DFT results

WMoO6 (space group P21/m), +3% biaxial strain in the (001) plane
functional: rev-vdW-DF2
harmonic mean of the directional hole effective masses: 1.918 m_0
average of the two in-plane principal stresses (tension taken as positive): 7.298 GPa